DFT results

* Th3ZrNi4 in No. 25: r2SCAN average energy of a set of vacancies 1.57 eV
* Ti2V3Tc4 in P-3m1: r2SCAN average energy of a set of vacancies 3.12 eV
* Y5ZnSb3 in P63/mcm: r2SCAN+rVV10 average energy of a set of vacancies 0.98 eV
* tetragonal Nb5Ge3: r2SCAN average energy of a set of vacancies 1.55 eV
* LuNi in Pnma: r2SCAN average energy of a set of vacancies 1.84 eV
* NbSi in Pnma: r2SCAN average energy of a set of vacancies 0.93 eV
* ScTi2Ru3 in No. 65: r2SCAN average energy of a set of vacancies 2.64 eV
* Zr5ZnSb2 in No. 140: r2SCAN+rVV10 average energy of a set of vacancies 2.03 eV
* ScGe in Cmcm: r2SCAN average energy of a set of vacancies 1.78 eV
* YPtAl in No. 62: r2SCAN average energy of a set of vacancies 1.82 eV
* PaNi5 in No. 216: r2SCAN average energy of a set of vacancies 1.38 eV
* PaCo2Si2 in No. 139: r2SCAN average energy of a set of vacancies 2.63 eV